{"formula": "Ba3Zr2O7", "sg": "I4/mmm, No. 139", "xc": "diffusion Monte Carlo on cohesion (with LDA's fixed nodes)", "cohesive energy by diffusion Monte Carlo [eV per atom]": 6.59}
{"formula": "GaMoO4", "sg": "I41md, No. 109", "xc": "r2SCAN+U", "largest atomic moment [μB]": 0.54, "magnetisation [T]": 0.00, "lead of parallel spins over the best other order [meV per magnetic atom]": -9}